When a Li₂AgCd(100) slab [#216] (film thickness 11.4 Å) is calculated with GGA-PBEsol, the work function is 3.77 eV.
When a half-Heusler ZrPdSn(110) slab (film thickness 11.2 Å) is calculated with GGA-PBE, the work function is 4.05 eV.
We ran GGA-PBE on the (100) surface of TiWNi4 [C2/m] (15.7 Å film) and found that its work function is 4.81 eV.
We ran MS2 on a hexagonal WSi₂(0001) slab [#180] (film thickness 4.4 Å) and found that its work function is 4.45 eV. As measured, WSi2 (I4/mmm) has a work function of 4.7 eV (300 K).
When a ScMnNi₂P₂(010) slab [#26] (film thickness 13.7 Å) is calculated with r²SCAN (remark: doubtful), the work function is 3.07 eV.
When a theta-Al₂Cu(101) slab (film thickness 9.4 Å) is calculated with GGA-PBEsol, the work function is 4.59 eV.
When the (11-20) surface of ZrMoP2 [P-6m2] (4.9 Å film) is calculated with GGA-PBEsol, the work function is 4.09 eV.
When a MnFeNi₂(100) slab [#119] (film thickness 3.6 Å) is calculated with GGA-PBEsol, the work function is 3.73 eV.
When an AuCu3-type LuGa₃(111) slab (film thickness 4.8 Å) is calculated with DFT-LDA, the work function is 3.75 eV.
We ran GGA-PBE on a B2 CoFe(110) slab [#221] (film thickness 12.1 Å) and found that its work function is 4.88 eV.
When a TiVO₄(010) slab [#65] (film thickness 6.6 Å) is calculated with GGA-PBEsol, the work function is 5.23 eV.
When a Nb₄CNS₂(112̄0) slab [#164] (film thickness 8.3 Å) is calculated with GGA-PBE, the work function is 3.96 eV.
We ran GGA-PBEsol on a HfWTe₈(100) slab [#89] (film thickness 13.0 Å) and found that its work function is 4.76 eV.
We ran GGA-PBEsol on an ordered Si₁.₅Ge₀.₅C(100) slab [#119] (film thickness 8.2 Å) and found that its work function is 4.53 eV.
When a sheet of 1T-TiSe2 [P-3m1] (1 layer) is calculated with r²SCAN, the work function is 5.43 eV.
We ran WC on a PdAu₂(001) slab [#139] (film thickness 6.0 Å) and found that its work function is 5.28 eV.
We ran DFT-LDA on a rutile-type IrO₂(100) slab (film thickness 11.3 Å) and found that its work function is 6.49 eV.
We ran PBE+D3 on a HgIn(112̄0) slab [#166] (film thickness 7.4 Å) and found that its work function is 4.02 eV.
We ran BLYP on a MnFe₆(100) slab [#12] (film thickness 4.4 Å) and found that its work function is 3.61 eV.
When a Mg₅Ge(101̄0) slab [#155] (film thickness 6.3 Å) is calculated with GGA-PBE, the work function is 3.71 eV.
We ran GGA-PBEsol on a (101̄0)-cut slab of Ru (ca. 7 Å thick) and found that its work function is 5.09 eV.
We ran GGA-PBE on a (001)-cut slab of RhCo (~8 Å slab cut parallel to {10-11} of the hexagonal parent structure, with Pt occupying the outermost Co sites) and found that its work function is 5.19 eV.
When the (111) surface of Sr2CoH6 [Fm-3m] (12.9 Å film) is calculated with DFT-LDA, the work function is 1.12 eV.
When a TiNbO₄(100) slab [#65] (film thickness 6.6 Å) is calculated with GGA-PBEsol, the work function is 4.71 eV.